We ran PBEsol barriers and modes in the five-frequency model on antimony in silver at −1.5 GPa and 370 °C (remark: positive pressure is hydrostatic tension) and found that its log10 of the solute's D in cm²/s is -15.18.

We ran PBEsol barriers and modes in the five-frequency model on tin in copper at −0.3 GPa and 390 °C (remark: positive pressure is hydrostatic tension) and found that its log10 of the solute's D in cm²/s is -15.70.

We ran PBEsol barriers and modes in the five-frequency model on solute Pb in host Al (T = 110 °C) and found that its log10 of the solute's D in cm²/s is -14.95.

When Ge in Cu at 495 °C and +1.5 GPa is calculated with PBEsol barriers and modes in the five-frequency model (remark: positive pressure is hydrostatic tension), the log10 of the solute's D in cm²/s is -13.78.